We ran DFT-PBEsol on a Ti_Ta center (site 1 of 2) in ordered Ta2W2.5Mo0.5 (P4/mmm) (1/16 substitution) and found that its energy of substitution is 0.34 eV.
We ran PET-OMAD-S (machine-learned potential) on an In_Pb center (site 4 of 4) in Pb4Sn3Se2Te5 (Cm) (1/12 substitution) and found that its energy of substitution is 0.18 eV.